{"formula": "I-42d AgAlS2(101) on F-43m AlSb(110)", "xc": "r²SCAN+rVV10", "ideal work of separation [J/m^2]": 0.880, "shortest nearest-neighbor distance across the interface [Å]": 2.29, "interface dipole (ID) [eV]": 0.221}
{"formula": "Al (111) on SrSn (001), coincidence cell 4", "xc": "r²SCAN+rVV10", "ideal work of separation [J/m^2]": 1.15, "shortest nearest-neighbor distance across the interface [Å]": 2.78, "contact potential difference [eV]": 0.620}
{"formula": "Pt (111) on WN (10-10), coincidence cell 4", "xc": "r²SCAN+rVV10", "ideal work of separation [J/m^2]": 2.10, "shortest nearest-neighbor distance across the interface [Å]": 2.06, "contact potential difference [eV]": 0.755}
{"formula": "fcc Co (100) on NaYS2 (10-14)", "xc": "r²SCAN+rVV10", "remark": "this method failed a lab check: work of separation", "ideal work of separation [J/m^2]": 1.23}
{"formula": "Pnma Ir3Si4(100) on Fd-3m LaRu2(100)", "xc": "r²SCAN+rVV10", "ideal work of separation [J/m^2]": 3.93, "shortest nearest-neighbor distance across the interface [Å]": 2.28, "contact potential difference [eV]": 0.862}
{"formula": "Si2N2O (010) on Ag2SO4 (001)", "xc": "r²SCAN+rVV10", "ideal work of separation [J/m^2]": 1.94, "shortest nearest-neighbor distance across the interface [Å]": 1.73, "interface dipole (ID) [eV]": 0.887}
{"formula": "TaN (10-10) [P-6m2] on fcc Co (111)", "xc": "r²SCAN+rVV10", "ideal work of separation [J/m^2]": 3.15, "shortest nearest-neighbor distance across the interface [Å]": 1.91, "contact potential difference [eV]": 0.245}
{"formula": "AgMg(110) on TaN-ended Ta2N(10−11) (ε-Fe2N structure)", "xc": "r²SCAN+rVV10", "ideal work of separation [J/m^2]": 2.07, "effective work of adhesion min(W_sep, 2γ_metal) [J/m^2]": 2.07, "Young's contact angle [°]": 25.3, "vertical distance across the interface [Å]": 2.09}
{"formula": "TiSi (110) on La2SiO5 (10-1)", "xc": "r²SCAN+rVV10", "remark": "this method failed a lab check: work of separation", "ideal work of separation [J/m^2]": 1.38}
{"formula": "Pnma PtSi(101) on Fm-3m Cu(111), fit 2", "xc": "r²SCAN+rVV10", "ideal work of separation [J/m^2]": 3.10, "shortest nearest-neighbor distance across the interface [Å]": 2.38, "contact potential difference [eV]": 0.150}
{"formula": "CoAl (111) on Au (111)", "xc": "r²SCAN+rVV10", "ideal work of separation [J/m^2]": 3.19, "shortest nearest-neighbor distance across the interface [Å]": 2.50, "contact potential difference [eV]": -0.738}
{"formula": "V3Si (110) on NbIr3 (110)", "xc": "r²SCAN+rVV10", "ideal work of separation [J/m^2]": 7.02, "shortest nearest-neighbor distance across the interface [Å]": 2.38, "contact potential difference [eV]": -0.773}
{"formula": "GaAs (110) on CaO (100)", "xc": "r²SCAN+rVV10", "ideal work of separation [J/m^2]": 0.464, "shortest nearest-neighbor distance across the interface [Å]": 1.92, "interface dipole (ID) [eV]": 1.82}
{"formula": "CoSi2 (111) on Sc5Si3 (0001)", "xc": "r²SCAN+rVV10", "ideal work of separation [J/m^2]": 2.78, "shortest nearest-neighbor distance across the interface [Å]": 2.52, "contact potential difference [eV]": 2.72}
{"formula": "hexagonal MoS2 (0001) on hexagonal MoTe2 (0001)", "xc": "r²SCAN+rVV10", "ideal work of separation [J/m^2]": 0.326, "shortest nearest-neighbor distance across the interface [Å]": 3.64, "interface dipole (ID) [eV]": 0.103}
{"formula": "PbSe (110) on Sr3P2O8 (01-12)", "xc": "r²SCAN+rVV10", "ideal work of separation [J/m^2]": 0.473, "shortest nearest-neighbor distance across the interface [Å]": 2.60, "interface dipole (ID) [eV]": 0.978}
{"formula": "Sr-terminated orthorhombic perovskite-structured SrZrO3 (101) with a Pt (111) overlayer", "xc": "r²SCAN+rVV10", "remark": "this method failed a lab check: a work of adhesion's change between two substrates", "ideal work of separation [J/m^2]": 1.19, "effective work of adhesion min(W_sep, 2γ_metal) [J/m^2]": 1.19, "Young's contact angle [°]": 116}
{"formula": "Mo5Si3 (110) on Cu (110)", "xc": "r²SCAN+rVV10", "ideal work of separation [J/m^2]": 3.85, "shortest nearest-neighbor distance across the interface [Å]": 2.29, "contact potential difference [eV]": -0.143}
{"formula": "Na (100) on ScNi2 (111), coincidence cell 3", "xc": "r²SCAN+rVV10", "ideal work of separation [J/m^2]": 1.38, "shortest nearest-neighbor distance across the interface [Å]": 2.56, "contact potential difference [eV]": -2.11}
{"formula": "Fm-3m NdSb(100) on Fm-3m CaO(100)", "xc": "r²SCAN+rVV10", "remark": "this method failed a lab check: work of separation", "ideal work of separation [J/m^2]": 0.566}
{"formula": "PdCoO2 (01-12) on Sr2Nb5O9 (001)", "xc": "r²SCAN+rVV10", "ideal work of separation [J/m^2]": 1.71, "shortest nearest-neighbor distance across the interface [Å]": 2.04, "contact potential difference [eV]": 2.22}
{"formula": "BaCu2Se2 (101) on Bi2Te2Se (0001)", "xc": "r²SCAN+rVV10", "ideal work of separation [J/m^2]": 0.362, "shortest nearest-neighbor distance across the interface [Å]": 2.72}
{"formula": "WTe2 (001) on Bi2Se3 (0001)", "xc": "r²SCAN+rVV10", "remark": "this method failed a lab check: work of separation", "ideal work of separation [J/m^2]": 0.276}
{"formula": "C2/c LuNbO4(010) on P63mc CdS(11-20)", "xc": "r²SCAN+rVV10", "ideal work of separation [J/m^2]": 0.543, "shortest nearest-neighbor distance across the interface [Å]": 2.37, "interface dipole (ID) [eV]": 0.0528}